First-principles data

A15 Mo$_{3}$Sn, -3% biaxial strain in the (001) plane, other dimensions held
functional: r2SCAN
remark: without LO-TO splitting
highest zone-center phonon: 282 cm-1

radium sulfide (space group P6$_{3}$/mmc)
functional: PBEsol
highest zone-centre vibration of the computed cell: 239.9 cm⁻¹